Simulation summary

We ran TM on the neutral Co_Cr defect in Ga3Co4Cr (space group P4/mmm) (32-atom host supercell, chemical potentials taken from the elemental phases) (remark: doubtful: it includes the strain energy of another functional's geometry) and found that its E_f is 0.36 eV.

We ran PET-OMAD-S (machine-learned potential) on the neutral V_Sb defect in Li2RbSbSe4 (space group I-42m) (64-atom host supercell, chemical potentials taken from the elemental phases) (remark: doubtful) and found that its E_f is 1.43 eV.

When a neutral Bi vacancy in Pt2BiSb (space group P-6m2) (32-atom cell, from the pure elements) is calculated with hybrid DFT (HSE06) (remark: doubtful: it includes the strain energy of another functional's geometry), the E_f is 2.05 eV.

We ran DFT (r2SCAN) on the neutral V_Bi defect in Bi2InTi5 (space group C2/c) (32-atom host supercell, chemical potentials taken from the elemental phases) and found that its E_f is 1.78 eV.

We ran DFT (LDA) on the neutral V_Ge defect (site 3 of 10) in Ge10Si3C3 (space group P3m1) (48-atom host supercell, chemical potentials taken from the elemental phases) (remark: doubtful: it includes the strain energy of another functional's geometry) and found that its E_f is 0.38 eV.

When the neutral Cu_i defect in TiZrBa2O6 (space group Fm-3m) (30-atom host supercell, chemical potentials taken from the elemental phases) is calculated with hybrid DFT (HSE06) (remark: doubtful: a missing or small moment may come from starting with too little spin, or none), the E_f is 5.02 eV.

When a neutral Ta vacancy (site 1 of 2) in Ta2NbWSi8 (space group P2/m) (24-atom cell, from the pure elements) is calculated with DFT-PBEsol, the E_f is 4.46 eV.

When the neutral Ru_Si defect (next to 6 Ru and 3 Zr) in RuZrSi (space group Cc) (36-atom host supercell, chemical potentials taken from the elemental phases) is calculated with PET-OMat-S (machine-learned potential) (remark: doubtful), the E_f is 2.26 eV.

When a neutral Cu vacancy (site 3 of 5) in Ti6RuCu5 (space group P4mm) (48-atom cell, from the pure elements) is calculated with DFT (r2SCAN), the E_f is 1.38 eV.

We ran optB88-vdW on a neutral V vacancy in VMo5Ge2 (space group P-4m2) (32-atom cell, from the pure elements) (remark: doubtful: it includes the strain energy of another functional's geometry) and found that its E_f is 2.27 eV.

We ran hybrid DFT (HSE06) on the neutral V_Rh defect (14-fold site) in Ga4Rh3 (space group R-3m) (supercell of 28 atoms, under rhodium-rich conditions) (remark: doubtful: it includes the strain energy of another functional's geometry) and found that its E_f is 1.80 eV.

When a neutral Al vacancy (next to 8 Al, 2 Mo and 2 W) in TiWMoAl9 (space group Fmm2) (36-atom cell, from the pure elements) is calculated with optB88-vdW (remark: doubtful: it includes the strain energy of another functional's geometry), the E_f is 0.78 eV.

When the neutral Si_Sn defect in SnGe10Si (space group P3m1) (48-atom host supercell, chemical potentials taken from the elemental phases) is calculated with DFT-PBEsol, the E_f is -0.21 eV.

When a neutral P vacancy in SrInP (space group P3m1) (27-atom cell, from the pure elements) is calculated with DFT-PBEsol (remark: doubtful), the E_f is 2.28 eV.

When a neutral Mo-on-Pt antisite in Mo6PtAl (space group P-4m2) (32-atom cell, from the pure elements) is calculated with SevenNet-0 (machine-learned potential), the E_f is 0.73 eV.

When a neutral In vacancy in Ti3InS6 (space group R-3) (40-atom cell, from the pure elements) is calculated with r2SCAN+D3(BJ) (remark: doubtful: it relaxed to a cell whose proportions differ from the given one's by over 8%), the E_f is 0.48 eV.

When the neutral H_i defect in Ga3InP2As2 (space group P-4m2) (32-atom host supercell, chemical potentials taken from the elemental phases) is calculated with hybrid DFT (HSE06) (remark: doubtful: it includes the strain energy of another functional's geometry), the E_f is 2.04 eV.

We ran vdW-DF2 on the neutral V_Au defect (next to 7 Au, 1 Ba and 6 Pd) in Au7Pd5Ba (space group C2) (26-atom host supercell, chemical potentials taken from the elemental phases) (remark: doubtful: it includes the strain energy of another functional's geometry) and found that its E_f is 0.01 eV.

We ran DFT-PBEsol on the neutral V_Cd defect in CdCs3Cl5 (space group I4/mcm) (36-atom host supercell, chemical potentials taken from the elemental phases) and found that its E_f is 4.65 eV.

When a neutral Au-on-Ag antisite (site 2 of 2) in PdAu12Ag3 (space group P4/mmm) (32-atom cell, from the pure elements) is calculated with PET-OMat-S (machine-learned potential), the E_f is 0.20 eV.

When the neutral V_As defect (site 1 of 3) in Al2In3As5 (space group C2/m) (30-atom host supercell, chemical potentials taken from the elemental phases) is calculated with PET-OMAD-S (machine-learned potential), the E_f is 0.35 eV.

We ran SOGGA on the neutral Mn_Co defect (next to 3 Ga and 5 Mn) in GaCo3Mn2 (space group P-3m1) (36-atom host supercell, chemical potentials taken from the elemental phases) (remark: doubtful: it includes the strain energy of another functional's geometry) and found that its E_f is 0.08 eV.

When a neutral P vacancy in In4PAs2Sb (space group P-4m2) (32-atom cell, from the pure elements) is calculated with hybrid DFT (HSE06) (remark: doubtful: it includes the strain energy of another functional's geometry), the E_f is 2.89 eV.

We ran hybrid DFT (HSE06) on the neutral Zn_Pd defect in ZnPdLaGe2 (space group I-4m2) (25-atom host supercell, chemical potentials taken from the elemental phases) (remark: doubtful: it includes the strain energy of another functional's geometry) and found that its E_f is 1.45 eV.

When the neutral V_W defect (site 3 of 4) in W4STe7 (space group Pm) (24-atom host supercell, chemical potentials taken from the elemental phases) is calculated with r2SCAN+rVV10+SOC (remark: doubtful: it includes the strain energy of another functional's geometry), the E_f is 2.58 eV.

We ran PET-OMAD-S (machine-learned potential) on the neutral Ga_P defect (site 2 of 5) in Ga6In2P7As (space group Cm) (32-atom host supercell, chemical potentials taken from the elemental phases) and found that its E_f is 2.04 eV.

We ran hybrid DFT (HSE06) on the neutral V_Ti defect in AlCu3Ti2 (space group P63/mmc) (36-atom host supercell, chemical potentials taken from the elemental phases) (remark: doubtful: it includes the strain energy of another functional's geometry) and found that its E_f is 2.72 eV.

We ran optPBE-vdW on a neutral Pd vacancy in K2PdF4 (space group P4/mmm) (28-atom cell, from the pure elements) (remark: doubtful: it includes the strain energy of another functional's geometry) and found that its E_f is 3.55 eV.

We ran DFT-PBEsol on a neutral B interstitial in Pt3CuAl6 (space group P3m1) (40-atom cell, from the pure elements) and found that its E_f is 2.38 eV.

When the neutral Al_Ti defect (next to 3 Al, 3 Cu and 6 Ti) in Al3CuTi2 (space group P3m1) (24-atom host supercell, chemical potentials taken from the elemental phases) is calculated with DFT (r2SCAN), the E_f is -0.44 eV.

When a neutral H interstitial in Ba2SnBi2 (space group P4/mbm) (30-atom cell, from the pure elements) is calculated with hybrid DFT (HSE06) (remark: doubtful: it includes the strain energy of another functional's geometry), the E_f is 0.40 eV.

When a neutral U-on-Sb antisite in USb (space group Fm-3m) (32-atom cell, Sb-rich) is calculated with optPBE-vdW (remark: doubtful: it includes the strain energy of another functional's geometry), the E_f is 2.11 eV.